Q: What does DFT (r2SCAN) give for the (112) surface of Ag16Al15BTe8Se24 in P1?
A: The E_surf is 0.36 J/m².

Task: estimate the DFT (r2SCAN) result for Ti4GaN2 (023) in Cmcm, orthorhombic.
Answer: E_surf 2.12 J/m²